{"compound": "CaMg2Au2Al2", "space_group": "R-3m", "method": "r²SCAN", "abs(CQ) for Mg [MHz]": 0.312, "highest pure quadrupole resonance frequency of magnesium [MHz]": 0.094, "principal EFG component Vzz at the Al site [×10²¹ V/m²]": 4.95, "asymmetry parameter of the electric field gradient at Al": 0.00, "abs(CQ) for Al [MHz]": 17.6, "highest pure quadrupole resonance frequency of aluminum [MHz]": 5.27}
{"compound": "triclinic RbPuH2Br8", "space_group": "P-1", "method": "r2SCAN+rVV10", "abs(CQ) for H [MHz]": 0.111, "highest pure quadrupole resonance frequency of hydrogen [MHz]": 0.083}